First-principles data

V3S4 (space group C2/m, #12), (110) facet, 9.2 Å thick film; PBEsol+DMFT (remark: not the ground state); largest lasting moment of a d shell in the paramagnet 1.854 μB; largest instantaneous moment of a d shell 2.406 μB
Co6AlSi (space group P4/mmm), neutral Co vacancy (next to 8 Co and 4 Si), 32-atom cell; PBEsol+DMFT; largest lasting moment of a d shell in the paramagnet 0.861 μB; largest instantaneous moment of a d shell 1.587 μB